- TiF$_{4}$(a) → TiF$_{3}$(a) + F(a) on Si-terminated C54-TiSi$_{2}$(111) with 8.8 atoms/nm² of predeposited Si, cell cross-section 1.36 nm^2: RPBE//rev-vdW-DF2 (remark: DFT didn't follow the whole path; the saddle is mainly another motion than the bond's breaking; the reactant is unbound in this method, so this means little) activation barrier from the adsorbed reactant 0.80 eV
- isolated neutral P–Hg atom pair, lowest-energy electronic state found: scalar-relativistic r2SCAN highest occupied orbital energy (2 Å apart) -4.82 eV, highest occupied orbital energy (2.2 Å apart) -4.77 eV, highest occupied orbital energy (2.4 Å apart) -5.02 eV, highest occupied orbital energy (2.6 Å apart) -5.26 eV
- gas-phase reaction SnH3(tBu) → SnH2 + isobutane: transition-state theory on ωB97M(2)//PBE0-D3(BJ) (remark: not checked against measurements) log10 of the high-pressure rate constant in s⁻¹ (200 °C) -11.5, log10 of the high-pressure rate constant in s⁻¹ (300 °C) -7.0, log10 of the high-pressure rate constant in s⁻¹ (400 °C) -3.9
- bare bixbyite Y2O3(111), reaction Y* + 3 HCl(g) + CO(g) → Y vacancy holding 3 H + YCl3(CO)(g) at a top Y atom (originally bonded to 5 O), 1.94 nm² cell: rev-vdW-DF2//r2SCAN+rVV10 (remark: not checked against measurements) overall reaction energy per atom removed -0.71 eV
- the gas-phase reaction Zr(NMe2)3(O2CH) → Zr(NMe2)3 + O2CH: PBE0-D3(BJ) shortest Zr-O distance to the leaving ligand in the reactant 2.275 Å, longest Zr-O distance to the leaving ligand in the reactant 2.334 Å, total Wiberg-Mayer bond order to the leaving ligand 0.64, Bader charge on the leaving ligand in the reactant -0.79 e, electronic dissociation energy to unrelaxed fragments 584 kJ/mol
- SiN(C(CH3)(NCH3))(CH3) adsorbed on Si-terminated IrSi(011) (axes b < a < c): rev-vdW-DF2 net Bader charge on the adsorbate 0.47 e, work function change on adsorption (one adsorbate per 1.57 nm²) -1.38 eV, highest harmonic wavenumber of the adsorbate 3081 cm-1
- Mg-Zr co-doped wurtzite GaN with 8.33% Mg and 8.33% Zr on the cation sites, (0001) epitaxial film, 0% biaxial strain, alloy modeled by one Ga$_{40}$Mg$_{4}$Zr$_{4}$N$_{48}$ SQS: HSE06 on r2SCAN+rVV10 geometries (remark: this method missed its lab check) theoretical band gap (counting any defect levels) 3.13 eV
- Si, In$_{Si}$-C$_{i}$ associate, most stable configuration of each charge state: r²SCAN relaxation volume (charge -1, Fermi level at the valence band top) 18.1 Å³, relaxation volume (charge -1, Fermi level at the conduction band bottom) 20.9 Å³, slope of the formation energy with tensile biaxial strain in the (001) plane (charge -1, Fermi level at the valence band top, minimum over orientations) -226 meV/%, slope of the formation energy with tensile biaxial strain in the (001) plane (charge -1, Fermi level at the valence band top, maximum over orientations) 38 meV/%, slope of the formation energy with tensile strain under uniaxial stress along [110] (charge -1, Fermi level at the valence band top, minimum over orientations) -150 meV/%, slope of the formation energy with tensile strain under uniaxial stress along [110] (charge -1, Fermi level at the valence band top, maximum over orientations) 75 meV/%
- dissociation of adsorbed HCl into adsorbed Cl and H on Al-terminated Al$_{3}$Ti(110): rev-vdW-DF2 (remark: this method missed its lab check) activation barrier from the adsorbed reactant 0.16 eV, energy of the transition state relative to the gas-phase reactant -0.09 eV
- AuAl (space group #11), V$_{Al}$, Wyckoff multiplicity 2, site symmetry m, lowest such form found, β = 92°: r²SCAN relaxation volume (96-site supercell) -6.9 Å³
- gaseous IrMe(CO)3, name: tricarbonyl(methyl)iridium: ωB97M-V//ωB97X-D3(BJ) (remark: not checked against measurements) vertical ionization energy 8.43 eV, adiabatic ionization energy 8.24 eV, vertical electron affinity 1.01 eV, adiabatic electron affinity 1.18 eV, anion vertical detachment energy 1.31 eV
- one rhenium atom on an unsupported, defect-free monolayer of 1T-ZrS$_{2}$, relaxed adsorption geometry: r2SCAN+rVV10 Bader charge of Re 0.44 e, Hirshfeld moment of Re 0.77 μB, net spin moment 1 μB, shortest Re-S distance 2.27 Å, shortest Re-Zr distance 2.87 Å
- reaction BCl$_{2}$(PH$_{3}$)(g) + e⁻ → BCl$_{2}$⁺(g) + PH$_{3}$(g) + 2e⁻: B2GP-PLYP-D3(BJ)//ωB97X-D3(BJ) (remark: not checked against measurements) thermochemical threshold energy at 0 K 8.17 eV
- amorphous SiO$_{2}$ (1.4 free OH nm⁻²), one impact of a neutral 25 eV Ar atom, incident along the normal, aimed at a point 0.1 Å from the highest Si atom, on a line that passes 1.28 Å from O at the top and 1.96 Å from H 0.1 Å above the top, slab at 0 K: r2SCAN molecular dynamics (remark: one trajectory, not a mean; a learned potential made the glass) greatest recoil energy of any of the slab's H atoms 0.45 eV
- surface reaction H$_{2}$(ad) → 2 H(ad) on Ir(111) with coadsorbed CH (7.8 nm⁻²), cell cross-section 1.03 nm^2: harmonic transition-state theory on optB88-vdW//rev-vdW-DF2 (remark: the same calculation in rev-vdW-DF2 missed its lab check on clean surfaces' barriers; a stray imaginary mode, so a lower structure may lie near; the saddle is mainly another motion than the bond's breaking) log10 of the forward rate constant in s⁻¹ (200 °C) 8.2, log10 of the forward rate constant in s⁻¹ (300 °C) 8.8, log10 of the forward rate constant in s⁻¹ (400 °C) 9.2, log10 of the backward rate constant in s⁻¹ (300 °C, per site at unit coverages) 7.6, log10 of the reaction probability per collision from the gas (300 °C, if the layer doesn't block it) -2.4
- clean Ru(0001), HfCl4 adsorbed on a full inhibitor layer of CF3COOH (bound by CF3COOH → C2O2F3* + ½ H2; 6.3 per nm²), simulation cell cross-section 1.57 nm²: r2SCAN+rVV10 shortest distance from the molecule's Cl to an inhibitor's F 3.27 Å, height of the precursor's Hf above the undisturbed layer's top heavy atom 3.4 Å, net Bader charge of the adsorbed molecule 0.03 e
- Sr-Ti co-doped wurtzite GaN with 12.5% Sr and 12.5% Ti on the cation sites, unstressed, disorder represented by a single Ga$_{36}$Sr$_{6}$Ti$_{6}$N$_{48}$ quasirandom cell: LDA (remark: not checked against measurements) static permittivity perpendicular to c (at fixed strain) 12.33, static permittivity along c (at fixed strain) 13.94
- V2AlC (space group P63/mmc), Cu on Al's site: r²SCAN (remark: not checked against measurements) solution energy (against bulk Cu and bulk Al) 0.99 eV
- gas-phase reaction YCp3(NHMe2) → YCp3 + HNMe2: a collision-limit estimate on r2SCAN-D4//PBE0-D3(BJ) (remark: not checked against measurements) log10 of an upper bound on the high-pressure rate constant in s⁻¹ (200 °C) 10.4, log10 of an upper bound on the high-pressure rate constant in s⁻¹ (300 °C) 11.8, log10 of an upper bound on the high-pressure rate constant in s⁻¹ (400 °C) 12.7
- initially bare Si0.5Ge0.5(100), with buckled dimers (p(2×2)), after adsorbing 6.5 HCl per nm², 1.23 nm^2 surface supercell: rev-vdW-DF2//r2SCAN+rVV10 (remark: a rebuilt layer, which a real surface needn't reach; one random arrangement of the alloy; r2SCAN+rVV10 missed its lab check on level shifts) shift of the vacuum level from the unmodified surface (against the potential deep in the slab) 0.42 eV
- first transition state in the aqueous cleavage of the Ga-O bond of Ga(OH)2(H2O)-OZn(OH)(H2O)2 (a cluster model of an oxide of In, Ga, Zn or Sn, such as IGZO or ITO) by oxalic acid, 3 further explicit waters, etchant at 1 mol/L, a path on which the metal first binds the new group; at this point: Ga-O forms: B3LYP-D4/C-PCM (remark: the vibrations don't confirm a saddle) Ga-O distance (bond to the leaving group) 1.877 Å, magnitude of the imaginary frequency 23 cm-1, Ga-O distance (forming bond) 3.053 Å, angle between the forming bond and the bond to the leaving group 78 degrees
- the gas-phase reaction HfMe4 + NH3 → HfMe3(NH2) + CH4: PBE0-D3(BJ) magnitude of the transition state's imaginary frequency 1333 cm-1, N-H distance in the transition state (breaking bond) 1.304 Å, Hf-C distance in the transition state (breaking bond) 2.477 Å, C-H distance in the transition state (forming bond) 1.424 Å, Hf-N distance in the transition state (forming bond) 2.210 Å
- gas-phase ion-pair formation e⁻ + ScCl2(OMe) → ScCl(OMe)⁺ + Cl⁻ + e⁻: CCSD(T)//ωB97X-D3(BJ) (remark: not checked against measurements) thermochemical threshold energy at 0 K 8.16 eV
- clean Mo(110), reaction Mo(CO)6 → Mo(CO)5* + CO* at a full inhibitor layer of CF3COOH (bound by CF3COOH → C2OF3* + O* + ½ H2; 3.9 per nm²), simulation cell cross-section 1.54 nm²: optB88-vdW//r2SCAN+rVV10 (remark: not checked against measurements) reaction energy (from the separated reactants to the adsorbed products) -0.04 eV